Calculated properties

We ran DFT-LDA on a neutral B interstitial in Hf5Sn3 (P63/mcm) (32-atom cell) and found that its D(E) averaged from about 0.4 eV below to about 0.4 eV above E_F is 0.597 states/eV per atom. We ran MS-PBEl on Sn substituting for Sb in half-Heusler MgPdSb (F-43m) (7.69% Sn) and found that its D(E) averaged from about 0.4 eV below to about 0.4 eV above E_F is 0.387 states/eV per atom. We ran r²SCAN on Pt substituting for Ir in Mg3Ir3ZnGa2 (P-62m) (1 in 9) and found that its D(E) averaged from about 0.4 eV below to about 0.4 eV above E_F is 0.281 states/eV per atom. We ran r2SCAN-L on Zr4Ta4Rh (I4/mmm) and found that its D(E) averaged from about 0.4 eV below to about 0.4 eV above E_F is 1.278 states/eV per atom. We ran GGA-PBEsol on Cr4ZnGaS8 (I-4m2) and found that its D(E) averaged from about 0.4 eV below to about 0.4 eV above E_F is 0.278 states/eV per atom, its spin polarisation near the Fermi level is -46.24 % and its largest local spin magnetic moment μ_spin is 2.570 μB. We ran GGA-PBEsol on iridium oxide (Pa-3) and found that its D(E) averaged from about 0.4 eV below to about 0.4 eV above E_F is 0.618 states/eV per atom. We ran HSE on a neutral Ga antisite on the Cu site in TaCuGaAl (Pmmm) (32-atom cell) and found that its D(E) averaged from about 0.4 eV below to about 0.4 eV above E_F is 0.198 states/eV per atom. We ran r2SCAN+D3(BJ) on In substituting for Ta in tantalum disulfide (R-3m) (1 in 8) and found that its D(E) averaged from about 0.4 eV below to about 0.4 eV above E_F is 0.394 states/eV per atom. When a neutral H interstitial in Mg3Zr (P4/mmm) (32-atom cell) is calculated with vdW-DF-C09, the D(E) averaged from about 0.4 eV below to about 0.4 eV above E_F is 0.556 states/eV per atom. When Sc substituting for Ta (next to 7 Mo and 1 W) in Ta6WMo5 (Immm) (16.7% Sc) is calculated with optB86b-vdW, the D(E) averaged from about 0.4 eV below to about 0.4 eV above E_F is 0.996 states/eV per atom. We ran HSE on a neutral Pt antisite on the Cu site in Pt2CuZn (I4/mmm) (32-atom cell) and found that its D(E) averaged from about 0.4 eV below to about 0.4 eV above E_F is 0.308 states/eV per atom. When Au substituting for Cu in Ag3Cu (P4/nmm) (12.5% Au) is calculated with HSE, the D(E) averaged from about 0.4 eV below to about 0.4 eV above E_F is 0.254 states/eV per atom.